Relaxed structures from a DFT study of interstitial B at the coincidence interface of Si-terminated CoSi2(111) with bcc Ta(110)

They can include metastable forms and reference structures, such as a clean host or a free molecule. Learned potentials proposed many of the starting structures, and made any amorphous part.

A slab (BCo40Si80Ta64), relaxed in r2SCAN with the first 46 atoms held:
185
Lattice="-7.5171 6.51 0 -11.2757 -6.51 0 0 0 32.52" pbc="T T F"
Ta -9.664 -2.753 13.342
Ta -4.026 0.502 13.342
Ta -9.884 -5.532 13.446
Ta -7.089 -3.872 13.446
Ta -4.246 -2.277 13.446
Ta -1.451 -0.617 13.446
Ta -12.078 1.443 13.362
Ta -6.44 4.698 13.362
Ta -12.563 -4.245 13.474
Ta -12.2 -1.425 13.501
Ta -6.924 -0.99 13.474
Ta -14.822 -0.315 13.495
Ta -9.559 0.113 13.534
Ta -6.562 1.83 13.501
Ta -9.183 2.94 13.495
Ta -3.922 3.368 13.534
Si -11.538 -5.493 15.456
Si -13.61 -2.161 15.462
Si -5.9 -2.238 15.456
Si -7.972 1.094 15.462
Si -15.421 1.192 15.481
Si -9.783 4.447 15.481
Si -9.727 -1.806 15.61
Si -11.273 0.977 15.641
Si -4.089 1.449 15.61
Si -5.635 4.232 15.641
Co -11.519 -3.186 15.871
Co -13.409 0.112 15.93
Co -5.881 0.069 15.871
Co -7.771 3.367 15.93
Co -7.893 -3.146 15.977
Co -2.255 0.109 15.977
Co -17.198 -0.037 16.06
Co -11.56 3.218 16.06
Co -9.548 0.086 16.647
Co -3.91 3.341 16.647
Si -13.279 -4.304 16.847
Si -7.641 -1.049 16.847
Si -9.732 -4.263 16.88
Si -4.094 -1.008 16.88
Si -13.495 2.228 16.899
Si -7.856 5.483 16.899
Si -11.634 -1.023 17.003
Si -15.302 -0.924 17.036
Si -5.996 2.232 17.003
Si -9.663 2.331 17.036
Ta -11.328 -6.34 6.501
Ta -8.504 -4.713 6.501
Ta -11.089 -3.485 6.503
Ta -5.69 -3.085 6.5
Ta -13.674 -2.271 6.511
Ta -8.273 -1.862 6.5
Ta -2.866 -1.458 6.501
Ta -16.259 -1.053 6.504
Ta -10.856 -0.642 6.51
Ta -5.451 -0.23 6.503
Ta -13.435 0.574 6.503
Ta -8.036 0.985 6.511
Ta -2.635 1.393 6.5
Ta -10.621 2.202 6.504
Ta -5.218 2.613 6.51
Ta -7.797 3.829 6.503
Ta -9.916 -5.527 8.752
Ta -12.503 -4.304 8.759
Ta -7.096 -3.9 8.753
Ta -15.085 -3.084 8.772
Ta -9.684 -2.674 8.755
Ta -4.278 -2.272 8.752
Ta -12.268 -1.458 8.771
Ta -6.865 -1.049 8.758
Ta -1.458 -0.645 8.753
Ta -14.851 -0.242 8.764
Ta -9.446 0.171 8.772
Ta -4.046 0.581 8.755
Ta -12.029 1.385 8.759
Ta -6.63 1.797 8.771
Ta -9.213 3.014 8.764
Ta -6.391 4.641 8.759
Ta -11.318 -6.34 11.082
Ta -8.505 -4.71 11.081
Ta -11.114 -3.496 11.081
Ta -5.681 -3.085 11.082
Ta -13.685 -2.274 11.136
Ta -8.262 -1.864 11.09
Ta -2.867 -1.456 11.08
Ta -16.25 -1.046 11.101
Ta -10.862 -0.646 11.106
Ta -5.476 -0.241 11.081
Ta -13.452 0.56 11.088
Ta -8.047 0.981 11.136
Ta -2.624 1.391 11.09
Ta -10.612 2.209 11.101
Ta -5.224 2.609 11.106
Ta -7.814 3.815 11.088
Si -11.632 -3.132 18.395
Si -7.899 -3.135 18.375
Si -17.285 0.101 18.429
Si -13.514 0.132 18.437
Si -5.991 0.12 18.402
Si -2.26 0.117 18.387
Si -11.637 3.367 18.428
Si -7.883 3.39 18.447
Si -9.871 0.171 18.781
Si -4.232 3.404 18.782
Co -13.547 -4.192 19.105
Co -9.792 -4.218 19.129
Co -7.917 -0.936 19.097
Co -13.541 2.312 19.147
Co -4.148 -0.963 19.156
Co -7.915 5.56 19.175
Co -11.716 -0.993 19.265
Co -15.403 -0.919 19.277
Co -6.08 2.258 19.267
Co -9.77 2.358 19.303
Si -15.423 1.261 19.93
Si -11.672 -5.292 19.97
Si -9.782 -2.077 19.998
Si -6.037 -2.038 19.965
Si -11.706 1.24 20.042
Si -4.14 1.179 20.007
Si -9.791 4.517 20.013
Si -6.067 4.49 20.044
Si -13.547 -2.057 20.078
Si -7.917 1.2 20.06
Si -13.54 -4.213 21.507
Si -9.8 -4.21 21.455
Si -7.912 -0.961 21.488
Si -4.16 -0.956 21.513
Si -13.547 2.306 21.475
Si -7.925 5.554 21.523
Si -15.428 -0.982 21.561
Si -11.679 -0.98 21.571
Si -9.808 2.299 21.604
Si -6.047 2.291 21.581
Co -15.432 1.217 22.165
Co -11.663 -5.287 22.275
Co -9.781 -2.059 22.293
Co -6.045 -2.047 22.268
Co -11.696 1.203 22.327
Co -7.926 1.187 22.329
Co -4.143 1.218 22.293
Co -9.803 4.48 22.308
Co -6.039 4.469 22.331
Co -13.56 -2.065 22.36
Si -11.664 -3.13 23.122
Si -7.912 -3.113 23.066
Si -17.33 0.128 23.068
Si -13.548 0.11 23.09
Si -9.809 0.109 23.101
Si -6.028 0.121 23.081
Si -2.271 0.139 23.084
Si -11.689 3.387 23.106
Si -7.924 3.375 23.093
Si -4.166 3.372 23.146
Si -15.433 1.218 24.277
Si -11.635 -5.289 24.601
Si -9.779 -2.076 24.607
Si -6.059 -2.079 24.593
Si -11.711 1.203 24.629
Si -7.93 1.198 24.626
Si -4.155 1.205 24.608
Si -9.796 4.463 24.613
Si -6.023 4.497 24.632
Si -13.576 -2.027 24.651
Co -7.916 -3.271 25.433
Co -11.688 -3.112 25.436
Co -9.826 0.097 25.383
Co -6.045 0.089 25.363
Co -2.244 0.133 25.367
Co -17.186 0.208 25.432
Co -11.676 3.383 25.415
Co -7.905 3.394 25.377
Co -13.687 0.194 25.455
Co -4.172 3.37 25.459
Si -7.929 -1 26.016
Si -11.729 -0.932 26.028
Si -4.142 -0.941 26.026
Si -9.784 2.278 26.032
Si -6.052 2.256 26.039
Si -7.87 5.58 26.006
Si -13.56 -4.228 26.059
Si -9.859 -4.172 26.155
Si -15.445 -1.027 26.17
B -15.439 1.215 26.25
Si -13.5 2.329 26.155

A slab (BCo40Si80Ta64), relaxed in r2SCAN with the first 46 atoms held:
185
Lattice="-7.5171 6.51 0 -11.2757 -6.51 0 0 0 32.52" pbc="T T F"
Ta -9.664 -2.753 13.342
Ta -4.026 0.502 13.342
Ta -9.884 -5.532 13.446
Ta -7.089 -3.872 13.446
Ta -4.246 -2.277 13.446
Ta -1.451 -0.617 13.446
Ta -12.078 1.443 13.362
Ta -6.44 4.698 13.362
Ta -12.563 -4.245 13.474
Ta -12.2 -1.425 13.501
Ta -6.924 -0.99 13.474
Ta -14.822 -0.315 13.495
Ta -9.559 0.113 13.534
Ta -6.562 1.83 13.501
Ta -9.183 2.94 13.495
Ta -3.922 3.368 13.534
Si -11.538 -5.493 15.456
Si -13.61 -2.161 15.462
Si -5.9 -2.238 15.456
Si -7.972 1.094 15.462
Si -15.421 1.192 15.481
Si -9.783 4.447 15.481
Si -9.727 -1.806 15.61
Si -11.273 0.977 15.641
Si -4.089 1.449 15.61
Si -5.635 4.232 15.641
Co -11.519 -3.186 15.871
Co -13.409 0.112 15.93
Co -5.881 0.069 15.871
Co -7.771 3.367 15.93
Co -7.893 -3.146 15.977
Co -2.255 0.109 15.977
Co -17.198 -0.037 16.06
Co -11.56 3.218 16.06
Co -9.548 0.086 16.647
Co -3.91 3.341 16.647
Si -13.279 -4.304 16.847
Si -7.641 -1.049 16.847
Si -9.732 -4.263 16.88
Si -4.094 -1.008 16.88
Si -13.495 2.228 16.899
Si -7.856 5.483 16.899
Si -11.634 -1.023 17.003
Si -15.302 -0.924 17.036
Si -5.996 2.232 17.003
Si -9.663 2.331 17.036
Ta -11.328 -6.34 6.501
Ta -8.504 -4.713 6.501
Ta -11.089 -3.485 6.503
Ta -5.69 -3.085 6.5
Ta -13.674 -2.271 6.511
Ta -8.273 -1.862 6.5
Ta -2.866 -1.458 6.5
Ta -16.259 -1.053 6.504
Ta -10.856 -0.642 6.51
Ta -5.451 -0.23 6.502
Ta -13.435 0.574 6.503
Ta -8.036 0.985 6.511
Ta -2.635 1.392 6.5
Ta -10.621 2.202 6.504
Ta -5.218 2.613 6.51
Ta -7.797 3.829 6.503
Ta -9.916 -5.527 8.752
Ta -12.503 -4.304 8.758
Ta -7.096 -3.9 8.753
Ta -15.085 -3.084 8.773
Ta -9.684 -2.674 8.755
Ta -4.278 -2.272 8.751
Ta -12.268 -1.458 8.771
Ta -6.865 -1.049 8.758
Ta -1.458 -0.645 8.753
Ta -14.851 -0.242 8.764
Ta -9.447 0.171 8.772
Ta -4.046 0.581 8.756
Ta -12.029 1.385 8.759
Ta -6.63 1.797 8.771
Ta -9.213 3.013 8.764
Ta -6.391 4.641 8.759
Ta -11.319 -6.339 11.082
Ta -8.505 -4.71 11.081
Ta -11.115 -3.497 11.081
Ta -5.681 -3.085 11.081
Ta -13.685 -2.274 11.136
Ta -8.262 -1.864 11.09
Ta -2.867 -1.456 11.08
Ta -16.25 -1.046 11.101
Ta -10.862 -0.646 11.106
Ta -5.477 -0.241 11.081
Ta -13.452 0.56 11.088
Ta -8.047 0.981 11.136
Ta -2.624 1.391 11.09
Ta -10.612 2.209 11.101
Ta -5.225 2.609 11.106
Ta -7.814 3.815 11.088
Si -11.629 -3.13 18.394
Si -7.904 -3.134 18.386
Si -17.293 0.117 18.428
Si -13.523 0.145 18.436
Si -5.995 0.126 18.402
Si -2.265 0.115 18.381
Si -11.649 3.37 18.434
Si -7.887 3.398 18.448
Si -9.864 0.196 18.778
Si -4.248 3.432 18.776
Co -13.566 -4.189 19.072
Co -7.923 -0.927 19.096
Co -9.79 -4.213 19.156
Co -11.704 -0.976 19.238
Co -4.153 -0.958 19.155
Co -13.557 2.312 19.172
Co -7.918 5.57 19.176
Co -15.421 -0.887 19.277
Co -6.085 2.267 19.267
Co -9.776 2.374 19.308
Si -11.682 -5.283 19.971
Si -9.785 -2.064 20.003
Si -13.548 -2.045 19.981
Si -6.046 -2.028 19.958
Si -11.71 1.25 20.045
Si -4.147 1.189 20.001
Si -15.431 1.265 20.016
Si -9.793 4.532 20.02
Si -6.074 4.506 20.046
Si -7.921 1.212 20.068
Si -13.548 -4.215 21.448
Si -9.789 -4.203 21.501
Si -11.675 -0.945 21.527
Si -7.923 -0.948 21.499
Si -4.156 -0.935 21.509
Si -13.564 2.318 21.519
Si -7.919 5.578 21.534
Si -15.454 -0.925 21.555
Si -9.809 2.32 21.61
Si -6.06 2.298 21.574
Co -13.564 -2.048 22.196
Co -11.683 -5.266 22.279
Co -9.798 -2.028 22.297
Co -6.046 -2.018 22.252
Co -15.439 1.235 22.318
Co -11.694 1.212 22.331
Co -7.934 1.203 22.34
Co -4.141 1.237 22.294
Co -9.802 4.506 22.315
Co -6.041 4.48 22.331
Si -11.66 -3.118 23.076
Si -7.919 -3.102 23.076
Si -13.568 0.15 23.087
Si -9.811 0.131 23.14
Si -6.029 0.142 23.084
Si -17.329 0.153 23.11
Si -2.278 0.157 23.116
Si -11.694 3.406 23.075
Si -7.928 3.394 23.096
Si -4.177 3.386 23.089
Si -13.556 -2.039 24.299
Si -11.693 -5.252 24.602
Si -9.823 -2.03 24.61
Si -6.046 -2.027 24.581
Si -15.425 1.2 24.622
Si -11.704 1.186 24.634
Si -7.926 1.214 24.633
Si -4.141 1.261 24.608
Si -9.801 4.483 24.622
Si -6.009 4.49 24.633
Co -7.931 -3.129 25.356
Co -11.789 -3.046 25.446
Co -2.28 0.148 25.426
Co -17.339 0.17 25.422
Co -6.017 0.156 25.369
Co -11.694 3.372 25.357
Co -7.899 3.399 25.38
Co -13.572 -0.009 25.451
Co -9.805 0.133 25.451
Co -4.043 3.475 25.456
Si -9.839 -4.161 26.011
Si -7.897 -0.959 26.041
Si -4.165 -0.967 26.03
Si -13.57 2.275 26.005
Si -9.795 2.324 26.034
Si -5.998 2.333 26.012
Si -7.926 5.559 26.043
Si -13.56 -4.257 26.165
Si -15.517 -0.902 26.154
Si -11.631 -0.918 26.178
B -13.555 -2.034 26.269

A slab (BCo40Si80Ta64), relaxed in r2SCAN with the first 46 atoms held:
185
Lattice="-7.5171 6.51 0 -11.2757 -6.51 0 0 0 32.52" pbc="T T F"
Ta -9.664 -2.753 13.342
Ta -4.026 0.502 13.342
Ta -9.884 -5.532 13.446
Ta -7.089 -3.872 13.446
Ta -4.246 -2.277 13.446
Ta -1.451 -0.617 13.446
Ta -12.078 1.443 13.362
Ta -6.44 4.698 13.362
Ta -12.563 -4.245 13.474
Ta -12.2 -1.425 13.501
Ta -6.924 -0.99 13.474
Ta -14.822 -0.315 13.495
Ta -9.559 0.113 13.534
Ta -6.562 1.83 13.501
Ta -9.183 2.94 13.495
Ta -3.922 3.368 13.534
Si -11.538 -5.493 15.456
Si -13.61 -2.161 15.462
Si -5.9 -2.238 15.456
Si -7.972 1.094 15.462
Si -15.421 1.192 15.481
Si -9.783 4.447 15.481
Si -9.727 -1.806 15.61
Si -11.273 0.977 15.641
Si -4.089 1.449 15.61
Si -5.635 4.232 15.641
Co -11.519 -3.186 15.871
Co -13.409 0.112 15.93
Co -5.881 0.069 15.871
Co -7.771 3.367 15.93
Co -7.893 -3.146 15.977
Co -2.255 0.109 15.977
Co -17.198 -0.037 16.06
Co -11.56 3.218 16.06
Co -9.548 0.086 16.647
Co -3.91 3.341 16.647
Si -13.279 -4.304 16.847
Si -7.641 -1.049 16.847
Si -9.732 -4.263 16.88
Si -4.094 -1.008 16.88
Si -13.495 2.228 16.899
Si -7.856 5.483 16.899
Si -11.634 -1.023 17.003
Si -15.302 -0.924 17.036
Si -5.996 2.232 17.003
Si -9.663 2.331 17.036
Ta -11.329 -6.34 6.501
Ta -8.505 -4.713 6.501
Ta -11.089 -3.485 6.503
Ta -5.691 -3.085 6.501
Ta -13.674 -2.271 6.511
Ta -8.273 -1.863 6.5
Ta -2.866 -1.458 6.501
Ta -16.259 -1.053 6.504
Ta -10.856 -0.642 6.51
Ta -5.451 -0.23 6.503
Ta -13.435 0.574 6.503
Ta -8.037 0.984 6.511
Ta -2.635 1.392 6.501
Ta -10.622 2.201 6.504
Ta -5.218 2.613 6.51
Ta -7.797 3.829 6.504
Ta -9.916 -5.527 8.752
Ta -12.504 -4.304 8.759
Ta -7.096 -3.9 8.753
Ta -15.085 -3.084 8.773
Ta -9.685 -2.675 8.755
Ta -4.278 -2.272 8.752
Ta -12.268 -1.459 8.771
Ta -6.865 -1.049 8.758
Ta -1.458 -0.645 8.753
Ta -14.851 -0.242 8.764
Ta -9.447 0.17 8.772
Ta -4.046 0.58 8.755
Ta -12.029 1.385 8.759
Ta -6.63 1.796 8.77
Ta -9.213 3.013 8.764
Ta -6.391 4.64 8.759
Ta -11.319 -6.339 11.082
Ta -8.505 -4.711 11.081
Ta -11.114 -3.496 11.081
Ta -5.681 -3.085 11.082
Ta -13.685 -2.274 11.136
Ta -8.262 -1.864 11.09
Ta -2.867 -1.456 11.081
Ta -16.25 -1.046 11.101
Ta -10.863 -0.647 11.106
Ta -5.477 -0.242 11.081
Ta -13.451 0.56 11.088
Ta -8.047 0.98 11.135
Ta -2.625 1.391 11.091
Ta -10.612 2.209 11.101
Ta -5.225 2.608 11.105
Ta -7.815 3.814 11.088
Si -11.635 -3.13 18.394
Si -7.909 -3.127 18.378
Si -17.292 0.112 18.433
Si -13.529 0.139 18.448
Si -5.987 0.119 18.391
Si -2.268 0.113 18.383
Si -11.643 3.36 18.426
Si -7.886 3.393 18.431
Si -9.887 0.178 18.775
Si -4.25 3.422 18.777
Co -13.561 -4.184 19.087
Co -7.93 -0.915 19.073
Co -9.794 -4.207 19.156
Co -4.151 -0.974 19.165
Co -13.564 2.321 19.168
Co -7.921 5.561 19.166
Co -11.72 -0.992 19.268
Co -15.421 -0.901 19.302
Co -6.091 2.256 19.258
Co -9.772 2.358 19.298
Si -11.684 -5.29 19.954
Si -9.792 -2.068 19.999
Si -6.044 -2.029 19.966
Si -4.144 1.184 19.991
Si -15.436 1.264 19.988
Si -11.722 1.251 20.027
Si -9.787 4.515 20.024
Si -6.08 4.495 20.045
Si -13.562 -2.051 20.056
Si -7.919 1.222 20.082
Si -7.916 -0.942 21.382
Si -13.54 -4.208 21.475
Si -9.799 -4.203 21.501
Si -4.146 -0.968 21.508
Si -13.582 2.318 21.511
Si -6.043 2.27 21.543
Si -7.93 5.57 21.497
Si -15.454 -0.995 21.599
Si -11.689 -0.966 21.571
Si -9.805 2.301 21.569
Co -11.677 -5.281 22.253
Co -13.551 -2.067 22.33
Co -9.741 -2.008 22.31
Co -6.09 -1.996 22.291
Co -15.448 1.18 22.273
Co -11.72 1.242 22.299
Co -4.117 1.224 22.272
Co -6.081 4.431 22.331
Co -9.786 4.462 22.331
Co -7.928 1.163 22.391
Si -7.919 -3.225 23.031
Si -5.944 0.17 23.043
Si -11.657 -3.124 23.092
Si -17.334 0.123 23.067
Si -13.571 0.116 23.09
Si -2.269 0.14 23.079
Si -9.896 0.169 23.057
Si -11.709 3.407 23.08
Si -7.931 3.368 23.059
Si -4.157 3.374 23.1
Co -7.918 -0.978 23.806
Si -11.692 -5.296 24.569
Si -13.58 -2.062 24.63
Si -9.871 -2.069 24.648
Si -5.96 -2.07 24.638
Si -15.45 1.196 24.601
Si -11.669 1.217 24.607
Si -4.15 1.206 24.59
Si -9.769 4.459 24.607
Si -6.076 4.45 24.606
Si -7.924 1.369 24.665
Co -7.914 -3.096 25.3
Co -9.706 0.145 25.333
Co -6.135 0.147 25.322
Co -11.7 -3.15 25.395
Co -17.34 0.079 25.36
Co -13.546 0.141 25.377
Co -2.279 0.082 25.374
Co -11.607 3.395 25.393
B -7.927 3.427 25.388
Co -4.229 3.38 25.396
Si -13.594 -4.227 26.039
Si -9.785 -4.24 26.007
Si -15.415 -0.943 26.004
Si -11.657 -0.94 26.016
Si -4.219 -0.908 26.001
Si -13.556 2.309 25.995
Si -7.924 5.519 26.048
Si -9.78 2.3 26.059
Si -6.055 2.294 26.051
Si -7.916 -1.015 26.216

A slab (Co40Si80Ta64), relaxed in r2SCAN with the first 46 atoms held:
184
Lattice="-7.5171 6.51 0 -11.2757 -6.51 0 0 0 32.52" pbc="T T F"
Ta -9.664 -2.753 13.342
Ta -4.026 0.502 13.342
Ta -9.884 -5.532 13.446
Ta -7.089 -3.872 13.446
Ta -4.246 -2.277 13.446
Ta -1.451 -0.617 13.446
Ta -12.078 1.443 13.362
Ta -6.44 4.698 13.362
Ta -12.563 -4.245 13.474
Ta -12.2 -1.425 13.501
Ta -6.924 -0.99 13.474
Ta -14.822 -0.315 13.495
Ta -9.559 0.113 13.534
Ta -6.562 1.83 13.501
Ta -9.183 2.94 13.495
Ta -3.922 3.368 13.534
Si -11.538 -5.493 15.456
Si -13.61 -2.161 15.462
Si -5.9 -2.238 15.456
Si -7.972 1.094 15.462
Si -15.421 1.192 15.481
Si -9.783 4.447 15.481
Si -9.727 -1.806 15.61
Si -11.273 0.977 15.641
Si -4.089 1.449 15.61
Si -5.635 4.232 15.641
Co -11.519 -3.186 15.871
Co -13.409 0.112 15.93
Co -5.881 0.069 15.871
Co -7.771 3.367 15.93
Co -7.893 -3.146 15.977
Co -2.255 0.109 15.977
Co -17.198 -0.037 16.06
Co -11.56 3.218 16.06
Co -9.548 0.086 16.647
Co -3.91 3.341 16.647
Si -13.279 -4.304 16.847
Si -7.641 -1.049 16.847
Si -9.732 -4.263 16.88
Si -4.094 -1.008 16.88
Si -13.495 2.228 16.899
Si -7.856 5.483 16.899
Si -11.634 -1.023 17.003
Si -15.302 -0.924 17.036
Si -5.996 2.232 17.003
Si -9.663 2.331 17.036
Ta -11.328 -6.34 6.5
Ta -8.504 -4.713 6.5
Ta -11.089 -3.485 6.502
Ta -5.691 -3.086 6.5
Ta -13.674 -2.271 6.511
Ta -8.273 -1.863 6.5
Ta -2.866 -1.458 6.501
Ta -16.259 -1.054 6.504
Ta -10.856 -0.642 6.509
Ta -5.451 -0.23 6.502
Ta -13.435 0.574 6.503
Ta -8.037 0.984 6.51
Ta -2.635 1.392 6.5
Ta -10.622 2.201 6.504
Ta -5.218 2.613 6.51
Ta -7.797 3.829 6.503
Ta -9.916 -5.527 8.751
Ta -12.503 -4.304 8.758
Ta -7.096 -3.9 8.753
Ta -15.085 -3.084 8.772
Ta -9.684 -2.675 8.755
Ta -4.278 -2.272 8.752
Ta -12.268 -1.459 8.771
Ta -6.865 -1.049 8.758
Ta -1.458 -0.645 8.752
Ta -14.851 -0.242 8.763
Ta -9.447 0.17 8.772
Ta -4.046 0.58 8.755
Ta -12.029 1.385 8.759
Ta -6.63 1.796 8.77
Ta -9.213 3.013 8.763
Ta -6.391 4.64 8.759
Ta -11.319 -6.34 11.081
Ta -8.505 -4.711 11.08
Ta -11.114 -3.497 11.081
Ta -5.681 -3.085 11.082
Ta -13.685 -2.275 11.135
Ta -8.262 -1.864 11.09
Ta -2.867 -1.456 11.08
Ta -16.25 -1.046 11.1
Ta -10.863 -0.647 11.106
Ta -5.477 -0.242 11.081
Ta -13.451 0.559 11.088
Ta -8.047 0.98 11.135
Ta -2.625 1.391 11.09
Ta -10.612 2.209 11.1
Ta -5.225 2.608 11.105
Ta -7.814 3.814 11.088
Si -11.64 -3.127 18.393
Si -7.912 -3.123 18.377
Si -17.295 0.115 18.432
Si -13.532 0.142 18.446
Si -5.987 0.121 18.389
Si -2.27 0.114 18.383
Si -11.644 3.362 18.425
Si -7.889 3.396 18.43
Si -9.89 0.184 18.773
Si -4.254 3.426 18.775
Co -13.568 -4.181 19.081
Co -7.931 -0.908 19.075
Co -9.797 -4.203 19.151
Co -4.154 -0.972 19.166
Co -13.566 2.325 19.164
Co -7.922 5.562 19.171
Co -11.724 -0.989 19.264
Co -15.426 -0.897 19.306
Co -6.096 2.26 19.263
Co -9.774 2.362 19.3
Si -11.687 -5.287 19.951
Si -13.564 -2.05 20.049
Si -9.793 -2.064 19.993
Si -6.048 -2.025 19.963
Si -4.148 1.186 19.987
Si -15.438 1.27 19.979
Si -11.725 1.253 20.021
Si -9.79 4.519 20.022
Si -6.084 4.495 20.048
Si -7.925 1.229 20.087
Si -7.921 -0.942 21.385
Si -13.545 -4.205 21.466
Si -9.804 -4.2 21.493
Si -4.152 -0.965 21.507
Si -13.585 2.323 21.503
Si -6.056 2.278 21.549
Si -7.933 5.573 21.505
Si -15.461 -0.997 21.601
Si -11.692 -0.962 21.564
Si -9.802 2.31 21.571
Co -11.682 -5.272 22.249
Co -13.557 -2.066 22.324
Co -9.744 -2.009 22.302
Co -6.098 -1.995 22.289
Co -15.45 1.183 22.262
Co -11.723 1.247 22.288
Co -4.122 1.226 22.264
Co -6.087 4.434 22.34
Co -9.794 4.47 22.334
Co -7.938 1.164 22.399
Si -7.927 -3.221 23.022
Si -9.906 0.164 23.049
Si -5.954 0.17 23.029
Si -11.664 -3.114 23.081
Si -17.334 0.131 23.062
Si -13.574 0.118 23.072
Si -2.274 0.147 23.067
Si -11.717 3.411 23.076
Si -7.942 3.37 23.085
Si -4.159 3.377 23.1
Co -7.929 -0.953 23.817
Si -11.696 -5.279 24.567
Si -13.582 -2.059 24.619
Si -9.872 -2.084 24.633
Si -5.974 -2.084 24.626
Si -15.447 1.2 24.586
Si -11.685 1.208 24.593
Si -4.154 1.2 24.571
Si -9.783 4.46 24.612
Si -6.076 4.455 24.622
Si -7.942 1.439 24.719
Co -7.918 -3.106 25.29
Co -9.716 0.108 25.326
Co -6.153 0.119 25.306
Co -11.704 -3.135 25.382
Co -17.319 0.098 25.359
Co -13.55 0.138 25.355
Co -2.307 0.095 25.368
Co -11.63 3.4 25.4
Co -4.221 3.379 25.407
Si -13.581 -4.228 26.037
Si -9.8 -4.235 26.003
Si -15.402 -0.936 26.002
Si -11.666 -0.937 26.002
Si -4.239 -0.903 25.997
Si -9.92 2.197 26.05
Si -5.928 2.189 26.042
Si -13.562 2.296 25.988
Si -7.928 5.693 26.008
Si -7.93 -1.043 26.23
